Cd5ZnS5Te in Cm, neutral S vacancy (site 3 of 5), 36-atom cell, from the pure elements / vdW-DF-cx (remark: doubtful: it includes the strain energy of another functional's geometry) / E_f: 3.03 eV
V4PdS8 in I-4m2, neutral S vacancy (4-fold site), 26-atom cell, from the pure elements / HSE06 (remark: doubtful: it includes the strain energy of another functional's geometry) / E_f: -3.75 eV
Y-Sc-Al compound YSc2Al in P4/mmm, neutral point defect V_Al, 32-atom cell, from the pure elements / PBEsol / E_f: 3.23 eV
Pt3Pd3Ge2Si in P3, neutral point defect Si_Ge (3-fold site), 27-atom cell, from the pure elements / OFR2 (remark: doubtful: it includes the strain energy of another functional's geometry) / E_f: -0.57 eV
Y2NiGe3 (yttrium nickel germanide) in P6/mmm, neutral point defect Ge_Ni, 24-atom cell, from the pure elements / r²SCAN (remark: doubtful) / E_f: 2.05 eV
In5GaP3As3 in Pm, neutral point defect V_P (site 1 of 3), 24-atom cell, from the pure elements / r2SCAN+rVV10 / E_f: 2.65 eV
Ti8CN4 in R-3m, neutral Ar interstitial, 26-atom cell, from the pure elements / r2SCAN-L (remark: doubtful: it includes the strain energy of another functional's geometry) / E_f: 7.70 eV
HfTi2N3 (hafnium titanium nitride) in P-1, neutral point defect V_Ti (site 2 of 2), 24-atom cell, from the pure elements / r²SCAN / E_f: 3.06 eV